Calculated properties

GeSi13 (Cm), at 1.5 GPa by DFT-r2SCAN => lattice parameter along the a axis 16.72 Å, cell parameter along the b axis 3.839 Å, c-axis length 9.397 Å, ρ 2.599 g/cc, mean nearest-neighbour distance 2.345 Å, shortest bond length from Si to its first coordination sphere 2.338 Å
trigonal Pt<sub>2</sub>Cu<sub>7</sub> (P-31m) by EAM (force field) => single-crystal elastic constant C44 42.39 GPa, Voigt-Reuss-Hill Poisson ratio ν<sub>VRH</sub> 0.346, polycrystalline longitudinal sound velocity 4.017 km/s, aggregate shear-wave velocity V<sub>S</sub> 1.948 km/s, elastic-constant Debye temperature T<sub>D</sub> 285.1 K
orthorhombic FePtNi<sub>4</sub> (Cmmm), +4.5% (100) biaxial strain by OFR2 => net spin moment 1.03 μB/atom
orthorhombic LaCoAlGa (Cmc2<sub>1</sub>), keeping the YCoAlGa lattice by DFT-PBEsol => electronic density of states near the Fermi level (within about 0.2 eV) 0.529 states/eV per atom
tetragonal La<sub>4</sub>AsSe<sub>7</sub> (P-4m2) by DFT-r2SCAN => electronic density of states near the Fermi level (within about 0.4 eV) 0.159 states/eV per atom
orthorhombic USn<sub>2</sub> (Cmmm) by DFT-r2SCAN (remark: doubtful: it includes the strain energy of another functional's geometry) => E<sub>f</sub> -0.21 eV/atom
cubic AuBiAs (P2<sub>1</sub>3) by DFT-PBEsol => bulk modulus 89 GPa
Heusler Co2MnGa (Fm-3m) by MACE-MPA-0 (machine-learned potential) => G<sub>H</sub> 93.36 GPa, E<sub>VRH</sub> 236.9 GPa, single-crystal elastic constant C11 234.0 GPa, single-crystal elastic constant C12 138.8 GPa, single-crystal elastic constant C44 146.2 GPa, Voigt-Reuss-Hill Poisson ratio ν<sub>VRH</sub> 0.269
IrRhPt4Al8 (P2/m) by DFT-r2SCAN => elastic-constant Debye temperature T<sub>D</sub> 417.1 K
tetragonal ZrPt<sub>8</sub> (I4/mmm) by DFT-PBEsol => E<sub>f</sub> -0.51 eV/atom
tetragonal ZrNb<sub>2</sub>N (P4/nmm) by vdW-DF2 => E<sub>f</sub> -0.82 eV/atom
triclinic Mg<sub>4</sub>SiGe<sub>3</sub>P<sub>2</sub>As<sub>6</sub> (P1), +0.75% [001] uniaxial strain by PET-OMat-S (machine-learned potential) => E(ε) − E(0) 0.279 meV per atom, uniaxial stress (+ tensile, − compressive) 0.508 GPa
rhombohedral Ga<sub>3</sub>In<sub>2</sub> (R-3m) by WC => electronic density of states near the Fermi level (within about 0.2 eV) 0.391 states/eV per atom
rhombohedral NbNi<sub>4</sub> (R-3m) by PET-OMat-S (machine-learned potential) => single-crystal elastic constant C44 70.62 GPa, Voigt-Reuss-Hill Poisson ratio ν<sub>VRH</sub> 0.366, polycrystalline longitudinal sound velocity 5.309 km/s, aggregate shear-wave velocity V<sub>S</sub> 2.437 km/s, elastic-constant Debye temperature T<sub>D</sub> 352.3 K
Na4LiI5 (R-3m) by DFT-PBEsol => hole conductivity effective mass (directional harmonic mean) 0.816 m_0
cubic Au<sub>12</sub>Zn<sub>3</sub>Cu (Im-3m), +2.4% (001) biaxial strain by PET-OMAD-S (machine-learned potential) => E(ε) − E(0) 5.220 meV per atom, mean in-plane stress (negative in compression) 2.129 GPa